Crystal	Symmetry	Case	Theory	Remark	ΔE$_{overall}$ per atom removed [eV]
periodic bulk crystal of AlF$_3$	R-3c	etch reaction AlF3(s) + HCOOH(g) → AlF2(HCOO)(g) + HF(g)	RPBE//r²SCAN+rVV10	only r2SCAN+rVV10 has a lab check's verdict	1.64
periodic bulk crystal of CoCl$_2$	R-3m	etch reaction CoCl2(s) + 2 HI(g) → CoI2(g) + 2 HCl(g)	r²SCAN+rVV10	-	1.91
amorphous Al$_2$O$_3$ at zero adsorbate coverage	-	reaction Al* + 3 HCl(g) + TMEDA(g) → Al vacancy holding 3 H + AlCl3(TMEDA)(g) (TMEDA = tetramethylethylenediamine) at a top Al atom (originally bonded to 3 O), 1.11 nm² cell	ωB97M-V//r²SCAN+rVV10	not checked against measurements; one patch of a glass that a learned potential made	-3.91
fluorinated m-ZrO$_2$(-111) with 18.0 F/nm²	-	reaction Zr* + 4 F* + H2(g) → Zr vacancy + ZrHF3(g) + HF(g) at a top Zr atom (originally bonded to already come out onto the surface, 6.4 Å from its site, and has 6 F), in a rebuilt form of the surface, 1.33 nm² cell	RPBE//r²SCAN+rVV10	r2SCAN+rVV10 missed its lab check on which materials etch; the surface has many rebuilt forms, and lower ones may exist; the surface is metastable, as it has a lower form	3.01
bulk Ga2O3	C2/m	etch reaction 1/2 Ga2O3(s) + 3 CH3COOH(g) → Ga(CH3COO)3(g) + 1.5 H2O(g)	RPBE//r²SCAN+rVV10	only r2SCAN+rVV10 has a lab check's verdict	-0.16
β-ZrF4(100)	-	reaction Zr* + 4 F* + 3 H2(g) → Zr vacancy + ZrH3F(g) + 3 HF(g) at a top Zr atom (originally bonded to 6 F), 1.54 nm² cell	rev-vdW-DF2//r²SCAN+rVV10	r2SCAN+rVV10 missed its lab check on which materials etch	9.56
amorphous GaF$_3$ (a-GaF$_3$)	-	reaction Ga* + 3 F* + Al(CH3)3(g) → Ga vacancy + GaF2(CH3)(g) + AlF(CH3)2(g) at a top Ga atom (originally bonded to 5 F), 1.39 nm² cell	HSE06-D3(BJ)//r²SCAN+rVV10	r2SCAN+rVV10 missed its lab check on which materials etch; one site of one small amorphous model	1.19
bulk MgF2	P42/mnm	etch reaction MgF2(s) + CO(g) → MgF2(CO)(g)	rev-vdW-DF2//r²SCAN+rVV10	only r2SCAN+rVV10 has a lab check's verdict	3.40
ScF3(100) at its fivefold site	-	reaction Sc* + 3 F* + 3 CH4(g) → Sc vacancy + Sc(CH3)3(g) + 3 HF(g) at a top Sc atom (originally bonded to 5 F), 1.62 nm² cell	RPBE//r²SCAN+rVV10	r2SCAN+rVV10 missed its lab check on which materials etch; the vacancy's form may be peculiar to r2SCAN+rVV10	12.55
bulk ZnF2	P42/mnm	etch reaction ZnF2(s) + Hhfac(g) → ZnF(hfac)(g) + HF(g)	HSE06-D3(BJ)//r²SCAN+rVV10	only r2SCAN+rVV10 has a lab check's verdict	2.05
δ-ZnCl$_2$ cut to expose its (100) plane	-	reaction Zn* + 2 Cl* + THF(g) → Zn vacancy + ZnCl2(THF)(g) at a top Zn atom (originally bonded to 4 Cl), 1.82 nm² cell	HSE06-D3(BJ)//r²SCAN+rVV10	not checked against measurements	1.83
fluorinated m-HfO$_2$(-111) with 18.3 F/nm²	-	reaction Hf* + 4 F* + 2 C2H6(g) → Hf vacancy + HfF2(C2H5)2(g) + 2 HF(g) at a top Hf atom (originally bonded to already come out onto the surface, 6.3 Å from its site, and has 6 F), in a rebuilt form of the surface, 1.31 nm² cell	HSE06-D3(BJ)//r²SCAN+rVV10	r2SCAN+rVV10 missed its lab check on which materials etch; the surface has many rebuilt forms, and lower ones may exist; the surface is metastable, as it has a lower form	7.26
(111) surface of CaF$_2$	-	reaction Ca* + 2 F* + Sn(acac)2(g) → Ca vacancy + CaF(acac)(g) + SnF(acac)(g) at a top Ca atom (originally bonded to 7 F), 1.52 nm² cell	ωB97M-V//r²SCAN+rVV10	r2SCAN+rVV10 missed its lab check on which materials etch	5.80
periodic bulk crystal of PbF$_2$	Fm-3m	etch reaction PbF2(s) + CH3OH(g) → PbF(OCH3)(g) + HF(g)	r²SCAN+rVV10	-	3.01
SnF4(001)	-	reaction Sn* + 4 F* + Hhfac(g) → Sn vacancy + SnF3(hfac)(g) + HF(g) at a top Sn atom (originally bonded to 6 F), 1.65 nm² cell	r²SCAN+rVV10	this method missed its lab check on which materials etch	4.34
(010) surface of YF$_3$	-	reaction Y* + 3 F* + HCl(g) → Y vacancy + YF2Cl(g) + HF(g) at a top Y atom (originally bonded to 8 F), 1.66 nm² cell	r²SCAN+rVV10	this method missed its lab check on which materials etch	6.56
crystalline Rh	Fm-3m	etch reaction Rh(s) + 2 HCl(g) + 2 PMe3(g) → RhCl2(PMe3)2(g) + H2(g)	rev-vdW-DF2//r²SCAN+rVV10	only r2SCAN+rVV10 has a lab check's verdict	-1.35
(10-10) surface of LaCl$_3$	-	reaction La* + 3 Cl* + CH3COOH(g) → La vacancy + LaCl2(CH3COO)(g) + HCl(g) at a top La atom (originally bonded to 8 Cl), 1.96 nm² cell	rev-vdW-DF2//r²SCAN+rVV10	r2SCAN+rVV10 missed its lab check on which materials etch	4.20
clean bixbyite In$_2$O$_3$(111)	-	reaction In* + 3 Hdmae(g) → In vacancy holding 3 H + In(dmae)3(g) (dmae = 2-dimethylaminoethoxide) at a top In atom (originally bonded to 5 O), 1.78 nm² cell	r²SCAN+rVV10	this method missed its lab check on which materials etch; the last uptake includes an O atom's return to its site	-0.38
amorphous AlOF	-	reaction Al* + 3 F* + 2 SiH4(g) → Al vacancy + AlH2F(g) + 2 SiH3F(g) at a top Al atom (originally bonded to 4 F and 2 O), in a rebuilt form of the surface, 1.39 nm² cell	rev-vdW-DF2//r²SCAN+rVV10	r2SCAN+rVV10 missed its lab check on which materials etch; one site of one small amorphous model	5.75
fluorinated ZnO(10-10) in the wurtzite structure, 11.9×10¹⁴ F/cm²	-	reaction Zn* + 2 F* + PMe3(g) → Zn vacancy + ZnF2(PMe3)(g) at a top Zn atom (originally bonded to 4 F and 1 O), 1.34 nm² cell	r²SCAN+rVV10	not checked against measurements; the surface is metastable, as it has a lower form	1.63
(100) surface of LiF	-	reaction Li* + F* + 2 PMe3(g) → Li vacancy + LiF(PMe3)2(g) at a top Li atom (originally bonded to 5 F), 1.18 nm² cell	RPBE//r²SCAN+rVV10	not checked against measurements	2.25
(110)-oriented α-PdCl$_2$	-	reaction Pd* + 2 Cl* + TMEDA(g) → Pd vacancy + PdCl2(TMEDA)(g) (TMEDA = tetramethylethylenediamine) at a top Pd atom (originally bonded to 4 Cl), 1.55 nm² cell	r²SCAN+rVV10	not checked against measurements	1.83
amorphous HfO$_2$ with 6.7 F/nm²	-	reaction Hf* + 4 F* + 2 HI(g) → Hf vacancy + HfF2I2(g) + 2 HF(g) at a top Hf atom (originally bonded to 5 F and 1 O), 1.19 nm² cell	r²SCAN+rVV10	this method missed its lab check on which materials etch; one patch of a glass that a learned potential made; the surface is metastable, as it has a lower form	4.95
(0001) surface of LaF$_3$	-	reaction La* + 3 F* + 3 CH4(g) → La vacancy + La(CH3)3(g) + 3 HF(g) at a top La atom (originally bonded to 9 F), 1.33 nm² cell	HSE06-D3(BJ)//r²SCAN+rVV10	r2SCAN+rVV10 missed its lab check on which materials etch	14.07
periodic bulk crystal of NiO	Fm-3m	etch reaction NiO(s) + 2 Hacnac(g) → Ni(acnac)2(g) + H2O(g) (acnac = 4-iminopent-2-en-2-olate)	HSE06-D3(BJ)//r²SCAN+rVV10	only r2SCAN+rVV10 has a lab check's verdict	0.31
crystalline Cu	Fm-3m	etch reaction Cu(s) + 2 HCl(g) + 2 N2H4(g) → CuCl2(N2H4)2(g) + H2(g)	r²SCAN+rVV10	-	-1.20
amorphous HfF4	-	reaction Hf* + 4 F* + 2 HBr(g) → Hf vacancy + HfF2Br2(g) + 2 HF(g) at a top Hf atom (originally bonded to 6 F), 1.39 nm² cell	rev-vdW-DF2//r²SCAN+rVV10	r2SCAN+rVV10 missed its lab check on which materials etch; one site of one small amorphous model	2.67
periodic bulk crystal of TiO$_2$	I41/amd	etch reaction TiO2(s) + 4 Hhfac(g) → Ti(hfac)4(g) + 2 H2O(g)	rev-vdW-DF2//r²SCAN+rVV10	only r2SCAN+rVV10 has a lab check's verdict	0.11
periodic bulk crystal of ZrF$_4$	C2/c	etch reaction ZrF4(s) + CF3COOH(g) → ZrF3(CF3COO)(g) + HF(g)	r²SCAN+rVV10	-	2.85
bulk MgCl2	R-3m	etch reaction MgCl2(s) + NH3(g) → MgCl2(NH3)(g)	r²SCAN+rVV10	-	1.39
periodic bulk crystal of CuCl$_2$	C2/m	etch reaction CuCl2(s) + NMe3(g) → CuCl2(NMe3)(g)	r²SCAN+rVV10	-	0.44